First-principles data

La3Rh4Ga2 (space group #12)
functional: DFT (r2SCAN)
lattice constant a: 10.44 Å
lattice parameter b: 4.236 Å
unit-cell parameter c: 8.663 Å

Y2NiN2 (space group #139), Co_Ni defect, site fraction 1/5
functional: DFT (LDA)
remark: doubtful: it includes the strain energy of another functional's geometry
energy of substitution: 0.57 eV

CuNi5Ag6Al4 (space group #42)
functional: hybrid DFT (HSE06)
average volume per atom: 14.0 A^3/atom

Mg2Y2Cu (space group #15), neutral Cu_Y defect, supercell of 30 atoms
functional: r2SCAN+SOC
density of states N(E) averaged over approximately E_F ± 0.4 eV: 0.769 states/eV per atom